First-principles data

Task: estimate the r²SCAN result for ruthenia (RuO2) (P42/mnm).
Answer: mass per unit volume 7.03 g/cc, energy above the lowest-energy combination of other phases -208 meV/atom and cohesive energy E_c 5.19 eV per atom
In the lab, it shows a density of 7.05 g/cm³ and a cohesive energy of 5.02 eV per atom (heats of formation).

Q: What does r2SCAN+rVV10 give for CsAuO (Cmcm)?
A: The mass per unit volume is 7.56 g/cc, the energy above the lowest-energy combination of other phases is 70 meV/atom and the cohesive energy E_c is 3.36 eV per atom.
In the lab, CsAuO (tetragonal, KAgO type, I-4) shows a density of 7.26 g/cm³ (directly measured density).

Q: What does r2SCAN+U give for CrOsO4 (P21/c)?
A: The mass per unit volume is 8.13 g/cc, the energy above the lowest-energy combination of other phases is -22 meV/atom and the DOS(E_F) is 0.18 per eV per atom.

Q: What does GGA-PBE give for YSbF8 (C2/c)?
A: The mass per unit volume is 3.27 g/cc, the energy above the lowest-energy combination of other phases is -13 meV/atom and the cohesive energy E_c is 4.58 eV per atom.

Q: What does r2SCAN+rVV10 give for sudovikovite (platinum(IV) selenide)?
A: The mass per unit volume is 9.23 g/cc, the energy above the lowest-energy combination of other phases is -106 meV/atom, the cohesive energy E_c is 4.28 eV per atom and the DOS(E_F) is 0.08 per eV per atom.
When PtSe2 (P-3m1) is measured, the density is 9.53 g/cm³.

Q: What does r²SCAN give for Co3Ni2Be5 (P4/mmm) (spin-restricted)?
A: The mass per unit volume is 6.59 g/cc, the cohesive energy E_c is 4.56 eV per atom and the DOS(E_F) is 0.489 per eV per atom.

Task: estimate the GGA-PBEsol result for LuPt2B (P6222).
Answer: mass per unit volume 15.44 g/cc and DOS(E_F) 0.20 per eV per atom

Q: What does r2SCAN+rVV10 give for TlAgS2 (Pna21)?
A: The mass per unit volume is 6.18 g/cc, the energy above the lowest-energy combination of other phases is 24 meV/atom and the cohesive energy E_c is 3.12 eV per atom.